monoclinic Hf2Cl7 (space group C2) was studied in derived from perturbation theory for the dielectric response (r²SCAN), where its largest principal Born charge of Hf equals 7.01 e and its largest principal refractive index equals 2.27.